Computed values

Ta$_2$VFe(110) in #225, 10.8 Å thick film
functional: r2SCAN
avg. NN distance r$_{NN}$: 2.595 Å
separation of the film's two opposite outermost atomic planes: 8.833 Å
shortest interatomic distance: 2.499 Å

Pd$_2$SnP in #62
functional: r2SCAN
ΔH$_f$: -0.44 eV atom⁻¹

CoPt2Al4 in R-3m, (0001) surface, 13.5 Å film
functional: PBEsol
γ$_{surf}$: 1.51 J/m²

Zr$_5$Sn$_3$C in #193, Pb replacing Sn (PbSn), 1 in every 12 substituted
functional: vdW-DF3-opt2
remark: doubtful: it includes the strain energy of another functional's geometry
substitution energy: 0.71 eV

NbNi$_4$P$_2$(001) in #136, 8.8 Å thick film
functional: r2SCAN
D(E) averaged from about 0.2 eV below to about 0.2 eV above E$_F$: 0.736 states/eV per atom

InGa$_2$As$_3$ in #25, neutral Ga monovacancy (VGa) (site 2 of 3), supercell size: 24 atoms, reference: pure elements
functional: r2SCAN
remark: doubtful
energy of formation: 3.51 eV

W3Mo3Al2 in Pmm2, Hf substituting for W (site 1 of 2), 1 in 12
functional: r2SCAN
D(E) averaged from about 0.4 eV below to about 0.4 eV above E$_F$: 0.377 states/eV per atom

GaBN2 in P3m1
functional: PBEsol
highest zone-center phonon frequency of the computed cell: 1050 cm⁻¹

Sr$_4$Pt$_2$Au(0001) in #166, 8.5 Å thick film
functional: r2SCAN+rVV10
computed energy band gap: 0.00 eV

Zr$_2$Ti$_3$O$_5$ in #12
functional: r2SCAN
density ρ: 5.631 g/cm^3
avg. NN distance r$_{NN}$: 2.103 Å
cell length a: 9.558 Å
unit-cell parameter b: 4.320 Å
c lattice constant: 6.014 Å
lattice angle β of the conventional cell: 105.3 deg

NbReS2Te2 in Imm2, (110) surface, 5.1 Å film
functional: HSE06
remark: doubtful
computed energy band gap: 0.57 eV

In$_6$TeS$_2$Se$_3$ in #8, sheet, 1 monolayer
functional: LDA
remark: doubtful
EA: 4.41 eV